Formula  Space group  System  Theory  Remark  Result
HgZn3Se4  P3m1  (11-20) surface, 8.1 Å film  HISS  -  ionization potential 6.55 eV
Ta₁₀Ga₆C  P3̄1m  Si on the Ga site (Si_Ga), site fraction 1/12  HSE06 hybrid DFT  -  ΔE_sub -1.01 eV
NbAu₂  P6/mmm  Zn on the Nb site (Zn_Nb), site fraction 1/9  N12  -  density of states within about 0.4 eV of the Fermi energy 0.445 states/eV per atom
CsRb2CrF6  Fm-3m  -  HSE06 hybrid DFT  -  ρ_calc 3.795 g/cm³; average nearest-neighbor distance 2.283 Å; unit-cell parameter a 9.369 Å; average nearest-neighbor distance around Rb (CN = 6) 3.340 Å; average nearest-neighbor distance around Cs (CN = 6) 2.773 Å
Zn2GeTe4  I-42m  (101) surface, 5.3 Å film  r2SCAN meta-GGA  -  calculated band gap 1.57 eV
YPd₅Ga  P4/mmm  Sn on the Ga site (Sn_Ga), site fraction 1/4  vdW-DF-cx  doubtful: it includes the strain energy of another functional's geometry  ΔE_sub 0.21 eV
Ge₄SiC  I4̄m2  Sb on the Ge site (Sb_Ge) (next to 2 C and 2 Ge), site fraction 1/20  DFT (PBEsol)  -  ΔE_sub 0.64 eV
BaPdSn  P213  (001) surface, 14.2 Å film  r2SCAN meta-GGA  -  vacuum work function 3.34 eV
Ti₄Nb₃N₇  C2/m  neutral interstitial C (Cᵢ), 42-atom simulation cell, with respect to the elemental phases  DFT (PBEsol)  -  defect formation enthalpy ΔH_f 5.09 eV
NiO₂  P6₃mc  two-dimensional (2D) nanosheet, 4-layer slab  PET-MAD-S 1.6+D3(BJ) (machine-learned potential)  -  cleaving energy 0.33 J/m2
ordered GaTe₀.₅S₀.₅  -  Zn on the Ga site (Zn_Ga) (next to 1 Ga and 3 Te) in a sheet, site fraction 1/18  MS-PBEl  doubtful  vacuum work function 4.88 eV
HfVSi₂O₇  C2  neutral interstitial He (Heᵢ), 33-atom simulation cell, with respect to the elemental phases  HSE06 hybrid DFT  -  defect formation enthalpy ΔH_f 0.67 eV